At the PBEsol on r²SCAN geometries level, [100](011) slip in tungsten disilicide (WSi₂) (I4/mmm, No. 139) (glide-plane interlayer distance 1.00 Å, stretched 3% perpendicular to the slip plane, enthalpy at that constant normal stress) (remark: not checked against measurements) shows a unstable stacking fault energy (relaxed only along the normal) of 1578 mJ/m².
According to LDA on r²SCAN geometries, the γ-line for a rigid shift of 1/3[-1-123] on the (11-22) plane of cadmium (Cd) (P6₃/mmc, No. 194) (remark: not checked against measurements) has a unstable stacking fault energy (also relaxed sideways) of 372 mJ/m².
At the r2SCAN meta-GGA level, the γ-line for a rigid shift of 1/3[-12-10] on the (10-10) plane of gallium nitride (GaN) (P6₃mc, No. 186) (interplanar spacing 1.84 Å at the slip plane) (remark: not checked against measurements) shows a unstable stacking fault energy (relaxed only along the normal) of 2539 mJ/m², a fraction of the slip at the energy's maximum (relaxed only along the normal) of 0.5 and a greatest restoring stress (relaxed only along the normal) of 26.19 GPa.
At the r2SCAN meta-GGA level, slip by 1/6[11-2] on (111) in GaSb (F-43m) (in the glide set, under 3% tensile strain along the plane's normal, counting the work against that constant stress) (remark: not checked against measurements) shows a unstable stacking fault energy (relaxed only along the normal) of 1004 mJ/m², a fraction of the slip at the energy's maximum (relaxed only along the normal) of 0.5, a greatest restoring stress (relaxed only along the normal) of 13.82 GPa and a fault energy after the whole slip (relaxed only along the normal) of 46.8 mJ/m².
According to LDA on r²SCAN geometries, the γ-line for a rigid shift of 1/3[2-1-10] on the (0001) plane of silicon carbide (SiC) (P6₃mc, No. 186) (4H polytype, shuffle set, 2% biaxial tensile strain) (remark: not checked against measurements) has a unstable stacking fault energy (also relaxed sideways) of 3776 mJ/m².
According to r2SCAN meta-GGA, the γ-line for a rigid shift of 1/2[1-11] on the (110) plane of RuGa (Pm-3m, No. 221) (remark: not checked against measurements; a lower, probably false magnetic state was set aside; this method probably overstates the magnetism) has a unstable stacking fault energy (also relaxed sideways) of 672 mJ/m² and a fraction of the slip at the energy's maximum (also relaxed sideways) of 0.4.
At the RPBE on r²SCAN geometries level, the γ-line for a rigid shift of 1/2[1-10] on the (110) plane of titanium carbide (TiC) (Fm-3m, No. 225) (3% tensile strain normal to the plane, including the work done against the constant normal stress) (remark: not checked against measurements) shows a unstable stacking fault energy (relaxed only along the normal) of 1581 mJ/m².
According to LDA on r²SCAN geometries, the γ-line for a rigid shift of 1/6[11-2] on the (111) plane of indium phosphide (InP) (F-43m, No. 216) (glide-set plane, 2% in-plane biaxial tension) (remark: not checked against measurements) has a unstable stacking fault energy (relaxed only along the normal) of 1085 mJ/m² and a fault energy after the whole slip (relaxed only along the normal) of 29.8 mJ/m².
At the PBEsol on r²SCAN geometries level, slip by [100] on (001) in CoSi2 (Fm-3m) (between atomic planes 1.30 Å apart, under 2% tensile biaxial strain in the plane) (remark: not checked against measurements) shows a unstable stacking fault energy (relaxed only along the normal) of 1852 mJ/m².
According to PBEsol on r²SCAN geometries, the γ-line for a rigid shift of 1/2[1-10] on the (111) plane of boron phosphide (BP) (F-43m, No. 216) (glide set) (remark: not checked against measurements) has a unstable stacking fault energy (also relaxed sideways) of 2761 mJ/m².
According to LDA on r²SCAN geometries, the γ-line for a rigid shift of 1/2[1-10] on the (111) plane of cadmium telluride (CdTe) (F-43m, No. 216) (glide set) (remark: not checked against measurements) has a unstable stacking fault energy (relaxed only along the normal) of 1805 mJ/m².
According to PBEsol on r²SCAN geometries, the γ-line for a rigid shift of 1/3[11-20] on the (0001) plane of AuSn (P6₃/mmc, No. 194) (interplanar spacing 1.40 Å at the slip plane) (remark: not checked against measurements) has a unstable stacking fault energy (relaxed only along the normal) of 725 mJ/m².
According to LDA on r²SCAN geometries, the γ-line for a rigid shift of 1/2[1-10] on the (111) plane of zinc selenide (ZnSe) (F-43m, No. 216) (glide set) (remark: not checked against measurements) has a unstable stacking fault energy (also relaxed sideways) of 820 mJ/m².